DFT results

Formula & Symmetry & System & Functional & Remark & E_b of interstitial O to the vacancy (no ZPE, E_b > 0 for attraction) [eV] & O–vacancy binding energy (relative to interstitial O, positive for attraction, with r2SCAN ZPE correction) [eV] \\
\hline
TiAlN2 & I4_1/amd & one O atom captured by the Al monovacancy, O coordinated by 2 Al, 3 Ti and 1 N, host N displaced from its lattice sites & PBEsol on rescaled r²SCAN geometries & not checked against measurements; a site further from the vacancy may bind it more; the lone vacancy reconstructs, with one Ti atom moved from its own site to a site of Al & -0.11 & -0.11 \\